formula & symmetry & theory & result \\
\hline
Au2AlSn intermetallic & P2_1/m, #11 & DFT-r2SCAN & imaginary part of the dielectric constant due to interband transitions at 3 eV 12; imaginary part of the dielectric constant due to interband transitions at 5 eV 4.3 \\
Li3Sc2PuTe6 & C2/m & r²SCAN+rVV10 & mh* along b 0.27 m0; hole effective mass mh* at 10° from [100] 0.61 m0; m* of holes at 10° from the normal to (001) 3.0 m0 \\
radium yttrium cobalt oxide (Ra2YCo3O7) & P2/m, #10 & r²SCAN+U & electronic density of states at the Fermi level N(EF) 0.067 per eV per atom \\
K4IBr3 & Pm-3m, #221 & r²SCAN+rVV10 & V/N 37 Å3/atom \\